## bixbyite O3Y2, Ca–Hf complex (Ca(Y)–Hf(Y)), charge +1, spin 1/2, on the Y site with 6 O at a mean 2.28 Å and the Y site with 6 O at a mean 2.28 Å, about C1 symmetry, nucleus: Y with 6 O at 2.17 to 2.53 Å, 2.53 Å from the atom with the most spin
r²SCAN on HSE06 geometries results
remark: the isotropic part lacks core polarization
isotropic part of the ⁸⁹Y hyperfine tensor: 7.88 MHz
A_dip(⁸⁹Y) (A∥ = A_iso + 2A_dip): -1.87 MHz